* monoclinic LiSn₂SbTe₄ [P2/m, no. 10]: r2SCAN+rVV10 interband ε2 (3 eV) 13, interband ε2 (5 eV) 3.9
* tetragonal Sc₂Cu₂Sb [P4/mbm, no. 127]: r2SCAN interband ε2 (3 eV) 13, interband ε2 (5 eV) 6.7
* hexagonal Y₂Cu₃Ga₆ [P-62m, no. 189]: r2SCAN interband ε2 (3 eV) 20, interband ε2 (5 eV) 7.0
* tetragonal BaPdInSn₂ [I4mm, no. 107]: r2SCAN interband ε2 (0.5 eV) 114, interband ε2 (0.75 eV) 78, interband ε2 (1 eV) 35, interband ε2 (1.25 eV) 21, interband ε2 (1.5 eV) 16, interband ε2 (2 eV) 12
* tetragonal CoPd₄Pt₄ [I4/mmm, no. 139]: r2SCAN interband ε2 (0.5 eV) 106, interband ε2 (0.75 eV) 64, interband ε2 (1 eV) 50, interband ε2 (1.25 eV) 39, interband ε2 (1.5 eV) 33, interband ε2 (2 eV) 23
* orthorhombic TaPdTe₅ [Cmcm, no. 63]: r2SCAN+rVV10 interband ε2 (3 eV) 9.7, interband ε2 (5 eV) 7.2
* Au3Zn4 [Immm]: r2SCAN interband ε2 (0.5 eV) 87, interband ε2 (0.75 eV) 56, interband ε2 (1 eV) 40, interband ε2 (1.25 eV) 23, interband ε2 (1.5 eV) 16, interband ε2 (2 eV) 9.9
* Y2Ni4InGe3 [P-4m2]: r2SCAN interband ε2 (3 eV) 9.2, interband ε2 (5 eV) 8.7
* Sc6Sb5Te [C2/m]: r2SCAN+rVV10 interband ε2 (3 eV) 13, interband ε2 (5 eV) 7.0
* orthorhombic La₃Pd₂Ge₃ [Cmcm, no. 63]: r2SCAN interband ε2 (0.5 eV) 26, interband ε2 (0.75 eV) 38, interband ε2 (1 eV) 26, interband ε2 (1.25 eV) 19, interband ε2 (1.5 eV) 18, interband ε2 (2 eV) 15
* trigonal Mg₆RhPt₂ [P-3m1, no. 164]: r2SCAN interband ε2 (3 eV) 9.2, interband ε2 (5 eV) 5.1
* orthorhombic Ni₄SnAs₃ [Imm2, no. 44]: r2SCAN interband ε2 (3 eV) 11, interband ε2 (5 eV) 10
* cubic LaYAgZn [F-43m, no. 216]: r2SCAN interband ε2 (3 eV) 8.0, interband ε2 (5 eV) 5.8
* tetragonal LaPtGa₂Al₄ [P4/mmm, no. 123]: r2SCAN interband ε2 (0.5 eV) 46, interband ε2 (0.75 eV) 35, interband ε2 (1 eV) 29, interband ε2 (1.25 eV) 30, interband ε2 (1.5 eV) 25, interband ε2 (2 eV) 19
* ScHf3Ru4 [Pmmm]: r2SCAN interband ε2 (0.5 eV) 16, interband ε2 (0.75 eV) 11, interband ε2 (1 eV) 6.8, interband ε2 (1.25 eV) 12, interband ε2 (1.5 eV) 22, interband ε2 (2 eV) 23
* TiMnNiGa [F-43m]: r2SCAN interband ε2 (0.5 eV) 52, interband ε2 (0.75 eV) 50, interband ε2 (1 eV) 42, interband ε2 (1.25 eV) 27, interband ε2 (1.5 eV) 21, interband ε2 (2 eV) 23
* rhombohedral La₈P₃NTe₄ [R-3m, no. 166]: r2SCAN+rVV10 interband ε2 (0.5 eV) 13, interband ε2 (0.75 eV) 11, interband ε2 (1 eV) 9.1, interband ε2 (1.25 eV) 6.9, interband ε2 (1.5 eV) 3.8, interband ε2 (2 eV) 2.5
* tetragonal Y₄AgZn₃ [P4/mmm, no. 123]: r2SCAN interband ε2 (3 eV) 12, interband ε2 (5 eV) 4.4
* tetragonal Ti₃NbFe₄ [P4/mmm, no. 123]: r2SCAN interband ε2 (3 eV) 20, interband ε2 (5 eV) 9.7
* monoclinic Sc₃TeS [P2₁/m, no. 11]: r2SCAN interband ε2 (0.5 eV) 45, interband ε2 (0.75 eV) 31, interband ε2 (1 eV) 23, interband ε2 (1.25 eV) 21, interband ε2 (1.5 eV) 19, interband ε2 (2 eV) 12
* hexagonal ordered Sc₂In₀.₅Al₀.₅N [P-6m2, no. 187]: r2SCAN interband ε2 (0.5 eV) 33, interband ε2 (0.75 eV) 30, interband ε2 (1 eV) 13, interband ε2 (1.25 eV) 12, interband ε2 (1.5 eV) 12, interband ε2 (2 eV) 12
* MgCoNiSn [F-43m]: r2SCAN interband ε2 (3 eV) 11, interband ε2 (5 eV) 8.6
* orthorhombic ScMg₂In [Amm2, no. 38]: r2SCAN interband ε2 (3 eV) 13, interband ε2 (5 eV) 5.4
* orthorhombic TaNi₂Ir [Cmcm, no. 63]: r2SCAN interband ε2 (3 eV) 25, interband ε2 (5 eV) 11
* orthorhombic NbFeP [Pnma, no. 62]: r2SCAN interband ε2 (0.5 eV) 34, interband ε2 (0.75 eV) 26, interband ε2 (1 eV) 36, interband ε2 (1.25 eV) 40, interband ε2 (1.5 eV) 40, interband ε2 (2 eV) 31
* V3Mn2Al [P4mm]: r2SCAN interband ε2 (3 eV) 24, interband ε2 (5 eV) 9.2
* orthorhombic Ba₂Ag₃Au [Fmmm, no. 69]: r2SCAN interband ε2 (3 eV) 4.8, interband ε2 (5 eV) 4.0
* LaMg9Zn2 [I41/amd]: r2SCAN interband ε2 (0.5 eV) 88, interband ε2 (0.75 eV) 80, interband ε2 (1 eV) 80, interband ε2 (1.25 eV) 63, interband ε2 (1.5 eV) 41, interband ε2 (2 eV) 21
* tetragonal ordered Hf₀.₅Zr₀.₅VAs [I4mm, no. 107]: r2SCAN interband ε2 (0.5 eV) 49, interband ε2 (0.75 eV) 31, interband ε2 (1 eV) 31, interband ε2 (1.25 eV) 28, interband ε2 (1.5 eV) 24, interband ε2 (2 eV) 24
* tetragonal TaP (tantalum monophosphide) [I4₁md, no. 109]: r2SCAN interband ε2 (0.5 eV) 39, interband ε2 (0.75 eV) 28, interband ε2 (1 eV) 29, interband ε2 (1.25 eV) 27, interband ε2 (1.5 eV) 19, interband ε2 (2 eV) 18
* Sc7Zr2 [P-31m]: r2SCAN interband ε2 (0.5 eV) 78, interband ε2 (0.75 eV) 47, interband ε2 (1 eV) 42, interband ε2 (1.25 eV) 31, interband ε2 (1.5 eV) 20, interband ε2 (2 eV) 16
* HfZrNi [Ima2]: r2SCAN interband ε2 (0.5 eV) 138, interband ε2 (0.75 eV) 91, interband ε2 (1 eV) 58, interband ε2 (1.25 eV) 45, interband ε2 (1.5 eV) 31, interband ε2 (2 eV) 22